Calculated properties

Crystal; Symmetry; Case; Method; Remark; Total magnetic moment per atom [μB per atom]
RhMnNi2Se8; C2/m; at 4 GPa; vdW-DF2; not the ground state; 0.2
IrCo6; R-3m; -; GAM; -; 1.6
tetragonal Ga5FeU; P4/mmm; -; hybrid DFT (HSE06); -; 0.0
Co4PtNi; Pmm2; -; DFT-PBEsol; -; 1.3